According to r²SCAN, Y2Pt4Ge3Si (P-4m2, No. 115) has a worst-axis ρ0λ of 21.6 ×10⁻¹⁶ Ω m².

According to r²SCAN, Sc3Fe4P4 (Immm, No. 71) has a worst-axis ρ0λ of 25.3 ×10⁻¹⁶ Ω m².